{"formula": "NaScTi2O6", "sg": "R3", "xc": "HSE", "calculated electronic band gap [eV]": 4.94}
{"formula": "Ag12Al5Sn", "sg": "P-62m", "xc": "r²SCAN", "mean atomic volume [A^3/atom]": 17.1}
{"formula": "Np2S5", "sg": "P42/nmc", "xc": "PET-OMat-S (machine-learned potential)", "elastic modulus C44 [GPa]": 22.72, "Poisson's ratio (Voigt–Reuss–Hill average)": 0.319, "isotropic aggregate VP [km s⁻¹]": 3.962, "speed of sound (shear waves, polycrystal) [km s⁻¹]": 2.042, "θD from elastic constants [K]": 253.1}
{"formula": "Rh7Ag", "sg": "Fm-3m", "xc": "BEEF-vdW", "mean atomic volume [A^3/atom]": 14.7}